1. YMgScS₄ in Imma: r²SCAN shifted to the HSE06 gap theoretical onset above band gap 0.46 eV, onset of direct absorption at 10 per μm 3.65 eV, direct absorption at 589 nm 0.00 per μm, efficiency of an ideal solar cell 0.5 μm thick by direct absorption 3.5 %
2. ZnInSnSe₄ in Imma: r²SCAN+rVV10 states at the Fermi level per eV per atom of its element (Zn 3d) 0.006, states at the Fermi level per eV per atom of its element (In 5s) 0.065, states at the Fermi level per eV per atom of its element (In 5p) 0.011, states at the Fermi level per eV per atom of its element (Sn 5s) 0.56, states at the Fermi level per eV per atom of its element (Sn 5p) 0.024, states at the Fermi level per eV per atom of its element (Se 4p) 0.28
3. Na₂Zn₂TeO₆ in C2/m: r²SCAN elastic constant (C11) 178 GPa, elastic constant (C12) 99.1 GPa, elastic constant (C13) 28.0 GPa, elastic constant (C22) 250 GPa, elastic constant (C23) 33.0 GPa, elastic constant (C33) 120 GPa
4. La₅MnPb₃ in Pbcm: r²SCAN nearest neighbours (La–Mn) 3.11 Å, nearest neighbours (La–Pb) 3.28 Å, nearest neighbours (La–La) 3.48 Å
5. Y₂RhZn₃ in Cm: r²SCAN nearest neighbours (Zn–Zn) 2.51 Å, nearest neighbours (Rh–Zn) 2.58 Å, nearest neighbours (Y–Rh) 2.88 Å, nearest neighbours (Y–Zn) 2.96 Å
6. Na2MnCl5 in Cmcm: r²SCAN+U+rVV10 electron density of states mass 11 m_e, effective density of conduction states at 300 K 9.1e+20 per cm³, distance to the next conduction band of its spin 0.00 eV, hole mass 1.9 m_e, hole density of states mass 8.3 m_e, effective density of valence states at 300 K 6e+20 per cm³
7. Tl₃Sn₂TaSe₆ in C2/m: r²SCAN+rVV10 volume 27 Å³ per atom
8. NiAu₄Zn₅ in P4/mmm: r²SCAN mean Bader charge (Ni) -0.20 e, mean Bader charge (Au) -0.62 e, mean Bader charge (Zn) 0.53 e
9. KBrCl₃ in P1: r²SCAN+rVV10 energy above hull 25 meV/atom, cohesive energy 2.29 eV/atom, density 2.54 g/cm³
10. NiAuSn in Pnma: r²SCAN formation energy -0.1 eV per atom
11. TlPaF6 in R-3m: r²SCAN electrons per atom (filled shells, Pa 5f) 1.4, band centre from the valence band top (filled shells, Pa 5f) -2.81 eV, electrons per atom (filled shells, F 2p) 5.4, band centre from the valence band top (filled shells, F 2p) -2.82 eV
12. CaCuTi(PO₄)₃ in R3c: r²SCAN formation energy -2.5 eV per atom
13. alpha-terbium metaborate: r²SCAN elastic constant (C44) 102 GPa, elastic constant (C55) 99.9 GPa, elastic constant (C66) 37.7 GPa, elastic constant (C15) 39.6 GPa, elastic constant (C25) 29.3 GPa, elastic constant (C35) 43.3 GPa
14. La3Cu2Si4 in C2/m: r²SCAN theoretical band gap 0.0 eV
15. Y₂Pd₃Pt₃ in Pmmm: r²SCAN resistivity times mean free path along worst axis 15.1 ×10⁻¹⁶ Ω m²
16. C₆H₁₆Cl₆HfN₂S₂ in P2₁/c: HSE06 theoretical least direct gap 4.98 eV, theoretical band gap with spin-orbit coupling 4.98 eV, theoretical least direct gap with spin-orbit coupling 4.98 eV